{"compound": "CuSnS2O8", "space_group": "P-1", "method": "r²SCAN+U", "calculated band gap [eV]": 2.2}
{"compound": "Li2Ca2US6", "space_group": "C2/m", "method": "r2SCAN", "hole mass (at 14° from [10−1]) [m_e]": 1.2, "hole mass (along b) [m_e]": 2.5, "hole mass (at 10° from [101]) [m_e]": 5.6}
{"compound": "GaNiMg", "space_group": "Imma", "method": "r2SCAN", "bulk modulus [GPa]": 111}
{"compound": "NiCeSb2", "space_group": "P21/m", "method": "r2SCAN", "net moment [μB per atom]": 0.0}
{"compound": "AlW2B2", "space_group": "P4/mbm", "method": "r2SCAN", "colour CIELAB (L*)": 72, "colour CIELAB (a*)": 3, "colour CIELAB (b*)": -2, "colour CIELAB (C*)": 4}
{"compound": "Na3Ba2SrBiSb2", "space_group": "Amm2", "method": "HSE06", "calculated least direct gap [eV]": 1.35, "calculated band gap with spin-orbit coupling [eV]": 1.03, "calculated least direct gap with spin-orbit coupling [eV]": 1.03}
{"compound": "ScCuSrTe2Se", "space_group": "Cmcm", "method": "r²SCAN+rVV10", "field gradient Vzz (Sr) [×10²¹ V/m²]": -0.49, "field gradient's asymmetry (Sr)": 0.13, "quadrupole coupling size (Sr) [MHz]": 3.60, "highest NQR line (Sr) [MHz]": 0.598, "field gradient Vzz (Cu) [×10²¹ V/m²]": -0.57, "field gradient's asymmetry (Cu)": 0.13}
{"compound": "Pd5Ce3Si", "space_group": "Imma", "method": "r2SCAN", "resistivity times mean free path along worst axis [×10⁻¹⁶ Ω m²]": 38.4, "spin polarisation of current [%]": -36}
{"compound": "tungsten bronze Ta5LaK2O15", "method": "r2SCAN", "mean Bader basin volume (K) [Å³]": 18.7, "mean Bader basin volume (La) [Å³]": 16.9, "mean Bader basin volume (Ta) [Å³]": 9.0, "mean Bader basin volume (O) [Å³]": 14.1}
{"compound": "Sc4Y3", "space_group": "C2/m", "method": "r2SCAN", "energy of formation [eV per atom]": 0.1}
{"compound": "Cu3Ag4F10", "space_group": "I4/mmm", "method": "HSE06", "calculated least direct gap [eV]": 2.70}
{"compound": "SnAu4MgSc2", "space_group": "R-3m", "method": "r2SCAN", "states at the Fermi level [per eV per atom]": 0.48}
{"compound": "Li2Ba3Cd2As4", "space_group": "P-3m1", "method": "r²SCAN+rVV10", "energy above hull [meV/atom]": 28, "cohesive energy [eV/atom]": 3.27, "density [g/cm³]": 5.31}
{"compound": "La2EuS4", "space_group": "I-42d", "system": "151Eu Mössbauer spectrum", "method": "r2SCAN", "isomer shift against EuF3 (Eu) [mm/s]": -11.4, "quadrupole coupling (Eu) [mm/s]": 8.15, "field gradient Vzz (Eu) [×10²¹ V/m²]": 6.48, "field gradient's asymmetry (Eu)": 0.00}
{"compound": "LiKTe", "space_group": "P4/nmm", "method": "r²SCAN+rVV10", "hole mass (in the ab plane) [m_e]": 0.73}
{"compound": "Co3B", "space_group": "Pnma", "method": "r2SCAN", "site moments (B) [μB]": -0.10}
{"compound": "LiBa2AgO4", "space_group": "P4/mmm", "method": "r2SCAN", "energy of formation [eV per atom]": -1.9}
{"compound": "Mg17YLa", "space_group": "R3m", "method": "r2SCAN", "shear modulus [GPa]": 31.4, "Young's modulus [GPa]": 74.9, "Poisson ratio": 0.19, "density [g/cm³]": 2.30, "hydrostatic bulk modulus [GPa]": 40.6, "universal anisotropy index": 0.03}
{"compound": "CsPbCo2Br8", "space_group": "R-3", "method": "r²SCAN+U+rVV10", "mean Bader basin volume (Cs) [Å³]": 39.0, "mean Bader basin volume (Pb) [Å³]": 22.8, "mean Bader basin volume (Co) [Å³]": 13.9, "mean Bader basin volume (Br) [Å³]": 37.2}
{"compound": "PaMg2K3O6", "space_group": "C2/m", "method": "r2SCAN", "hole mass (along b) [m_e]": 1.5, "hole mass (at 3° from a) [m_e]": 1.8, "hole mass (at 3° from the normal to the ab plane) [m_e]": 8.0}
{"compound": "ReCaO4I", "space_group": "C2/m", "method": "r²SCAN+rVV10", "nearest neighbours (Re–O) [Å]": 1.72, "nearest neighbours (Ca–O) [Å]": 2.34, "nearest neighbours (Ca–I) [Å]": 3.06}
{"compound": "NaFeBr4", "space_group": "Pnma", "method": "r²SCAN+U+rVV10", "mean Bader charge (Na) [e]": 0.89, "mean Bader charge (Fe) [e]": 1.41, "mean Bader charge (Br) [e]": -0.58}
{"compound": "TiC5H5Cl3", "space_group": "P21/m", "method": "r²SCAN+rVV10", "energy above hull [meV/atom]": 108, "cohesive energy [eV/atom]": 4.79, "density [g/cm³]": 1.87}
{"compound": "Ta3Ga2N", "space_group": "P4132", "method": "r2SCAN", "states at the Fermi level [per eV per atom]": 0.26}
{"compound": "C12H12N2O5", "space_group": "P-1", "method": "r²SCAN+rVV10", "calculated band gap [eV]": 2.7}
{"compound": "BiCdBa2P", "space_group": "P21/m", "method": "r²SCAN+rVV10", "electrons per atom (filled shells, Ba 5p)": 6.0, "band centre from the valence band top (filled shells, Ba 5p) [eV]": -13.60, "electrons per atom (filled shells, Cd 4d)": 10, "band centre from the valence band top (filled shells, Cd 4d) [eV]": -9.03, "electrons per atom (filled shells, Bi 6s)": 1.9, "band centre from the valence band top (filled shells, Bi 6s) [eV]": -10.42}
{"compound": "Zn3Cu7Y2", "space_group": "P2/m", "method": "r2SCAN", "plasma frequency [eV]": 5.62, "rms Fermi velocity [×10⁵ m/s]": 5.88, "resistivity times mean free path [×10⁻¹⁶ Ω m²]": 9.85, "lowest plasma frequency [eV]": 4.84, "highest plasma frequency [eV]": 6.46, "resistivity times mean free path along best axis [×10⁻¹⁶ Ω m²]": 7.75}
{"compound": "BaAs2O6", "space_group": "P63/mcm", "method": "r2SCAN", "electron density of states mass [m_e]": 0.50, "effective density of conduction states at 300 K [per cm³]": 8.9e+18, "distance to the next conduction band [eV]": 0.55, "hole mass [m_e]": 3.4, "hole density of states mass [m_e]": 12, "effective density of valence states at 300 K [per cm³]": 1e+21}
{"compound": "CuYKBr6", "space_group": "C2", "method": "r²SCAN+U+rVV10", "net moment [μB per atom]": 0.0}
{"compound": "TaScC2", "space_group": "R-3m", "method": "r2SCAN", "absorption of a small sphere in water (400 to 700 nm) [μm²/μm³]": 16, "absorption of a small sphere in water (700 to 1350 nm) [μm²/μm³]": 6.5}
{"compound": "GaKCs2I4", "space_group": "P2/m", "method": "r²SCAN + SOC", "valence spin splitting [meV]": 0.00, "valence spin splitting coefficient α [eV Å]": 0.00, "conduction spin splitting [meV]": 0.00, "conduction spin splitting coefficient α [eV Å]": 0.00}
{"compound": "TiY2Na3Te6", "space_group": "C2/m", "method": "HSE06", "calculated band gap [eV]": 1.4}